Crystal; Case; Method; Remark; Result
the reaction W(CO)6(g) → W(s) + 6 CO(g); -; r2SCAN+rVV10//rev-vdW-DF2; this method missed its lab check, putting depositions too far uphill; "electronic reaction energy ΔE_r 5.09 eV; thermodynamic driving force as ΔG of reaction at 200 °C, each gas at 1 bar 1.32 eV; thermodynamic driving force as ΔG of reaction at 300 °C, each gas at 1 bar 0.61 eV; thermodynamic driving force as ΔG of reaction at 400 °C, each gas at 1 bar -0.10 eV"
clean molybdenum (110) surface; "reaction [C5H13O2Si]* + Hf(NMe2)4 → NMe2* + [C5H13O2Si]Hf(NMe2)3* (Hf(NMe2)4 = tetrakis(dimethylamido)hafnium) at a full inhibitor layer of trimethoxy(propyl)silane (bound by Si(nPr)(OMe)3 → SiC5H13O2* + CH2O* + ½ H2; 2.0 per nm²), A = 1.54 nm², P = 10 Pa"; transition-state theory on optB88-vdW//r2SCAN+rVV10; "not checked against measurements; a product has no bond to the surface, and might desorb; an unconfirmed saddle; other bonds change too; with estimated vibrations"; "log10(r_net / s⁻¹) per site at 150 °C, competing reactions neglected -23.8; log10(r_net / s⁻¹) per site at 250 °C, competing reactions neglected -20.5; log10(r_net / s⁻¹) per site at 350 °C, competing reactions neglected -18.3"
one HF molecule on free-standing graphene with a six-atom hole (one ring) whose 6 rim atoms each carry one H; -; r2SCAN+rVV10; -; ΔZPVE at the translocation transition state (free gas as reference) 0.068 eV
amorphous SiO2 surface bearing 4.1 OH groups per nm²; "reaction C7H18NO2Si* + H* → C3H9N + C4H10O2Si* at a full inhibitor layer of (3-aminopropyl)triethoxysilane (bound by APTES + H* → SiC7H18NO2* + C2H6O; 1.4 per nm²), slab cell with a surface area of 1.45 nm²"; HSE06-D3(BJ)//r2SCAN+rVV10; "r2SCAN+rVV10 missed its lab check on layers' densities and losses; one patch of a glass that a learned potential made; the slab has a lower form"; "reaction energy to the adsorbed products 0.66 eV; energy change of reaction, with the gaseous product released from the surface 1.16 eV; desorption energy of the gaseous by-product 0.50 eV"